Calculated properties

| formula | symmetry | system | functional | isotropic ¹³C hyperfine coupling constant [MHz] | b(¹³C) (where A∥ = a + 2b) [MHz] | Voronoi spin population of the atom [electrons] | PAW-sphere s spin population of the atom [electrons] | local p-channel spin population (PAW-sphere projection) [electrons] |
|---|---|---|---|---|---|---|---|---|
| 4H-silicon carbide | P6_3mc, #186 | Tc dopant on a Si site, 4H polytype, charge 0, spin 1/2, on the quasi-cubic site of Si, about C1 symmetry, nucleus: C with 3 Si at 1.87 to 1.88 Å and 1 Tc at 2.04 Å, 2.04 Å from the atom with the most spin | HSE06 | -14.3 | 1.72 | 0.010 | -0.002 | -0.005 |